Crystal  System  Functional  Remark  Result
gaseous BiCl2  name: bismuth dichloride  binary-encounter-Bethe (BEB) theory on G0W0 levels//ωB97X-D3(BJ)  this method missed its lab check  maximum total EI cross section 12.1 Å²
gaseous RuEt  name: ethylruthenium  binary-encounter-Bethe (BEB) theory on G0W0 levels//ωB97X-D3(BJ)  not checked against measurements; a species has a lower, rearranged form  maximum total EI cross section 14.9 Å²; electron energy at the ionization cross section maximum 66 eV
gaseous Zn(Me-amd)  name: (N,N'-dimethylacetamidinato)zinc  binary-encounter-Bethe (BEB) theory on G0W0 levels//ωB97X-D3(BJ)  this method missed its lab check  maximum total EI cross section 18.6 Å²
gaseous InFBr  name: bromofluoroindium  binary-encounter-Bethe (BEB) theory on Hartree-Fock orbitals with an ωB97M-V threshold  this method missed its lab check  maximum total EI cross section 8.43 Å²
gaseous Se(SiH3)Cl  name: chloro(silyl)selenium  binary-encounter-Bethe (BEB) theory on Hartree-Fock orbitals with an ωB97M-V threshold  this method missed its lab check  maximum total EI cross section 11.5 Å²
gaseous Si(CF3)3  name: tris(trifluoromethyl)silicon  binary-encounter-Bethe (BEB) theory on Hartree-Fock orbitals with an ωB97M-V threshold  this method missed its lab check  maximum total EI cross section 14.2 Å²
gaseous AsH(OH)  name: hydrido(hydroxo)arsenic  binary-encounter-Bethe (BEB) theory on Hartree-Fock orbitals with an ωB97M-V threshold  this method missed its lab check  maximum total EI cross section 5.94 Å²
gaseous SnEt  name: ethyltin  binary-encounter-Bethe (BEB) theory on G0W0 levels//ωB97X-D3(BJ)  this method missed its lab check  maximum total EI cross section 11.5 Å²
gaseous Ga(OAc)  name: (acetato)gallium  binary-encounter-Bethe (BEB) theory on Hartree-Fock orbitals with an ωB97M-V threshold  this method missed its lab check  maximum total EI cross section 9.73 Å²
gaseous AlCl(OH)2  name: chlorodihydroxoaluminium  binary-encounter-Bethe (BEB) theory on Hartree-Fock orbitals with an ωB97M-V threshold  this method missed its lab check  maximum total EI cross section 8.70 Å²
gaseous InBr3(py)  name: tribromo(pyridine)indium  binary-encounter-Bethe (BEB) theory on G0W0 levels//ωB97X-D3(BJ)  this method missed its lab check  maximum total EI cross section 29.6 Å²
gaseous Al(OAc)  name: (acetato)aluminium  binary-encounter-Bethe (BEB) theory on G0W0 levels//ωB97X-D3(BJ)  this method missed its lab check  maximum total EI cross section 10.8 Å²
gaseous SrI2  name: strontium diiodide  binary-encounter-Bethe (BEB) theory on Hartree-Fock orbitals with an ωB97M-V threshold  this method missed its lab check  maximum total EI cross section 15.8 Å²
gaseous AlFBr  name: bromofluoroaluminium  binary-encounter-Bethe (BEB) theory on G0W0 levels//ωB97X-D3(BJ)  this method missed its lab check  maximum total EI cross section 8.12 Å²
gaseous P(NMe2)2  name: bis(dimethylamido)phosphorus  binary-encounter-Bethe (BEB) theory on Hartree-Fock orbitals with an ωB97M-V threshold  this method missed its lab check  maximum total EI cross section 19.0 Å²
gaseous S(NEt2)2  name: bis(diethylamido)sulfur  binary-encounter-Bethe (BEB) theory on Hartree-Fock orbitals with an ωB97M-V threshold  this method missed its lab check  maximum total EI cross section 29.0 Å²